Simulation summary

formula, space group, functional, remark, result
hexagonal Al₆CoGe₂, P6̄2c, DFT-PBEsol, -, atomic volume 15.9 Å^3/atom
Hg3Zn5S6Se2, P3m1, AM05, doubtful: it includes the strain energy of another functional's geometry, ΔE_f -0.45 eV atom⁻¹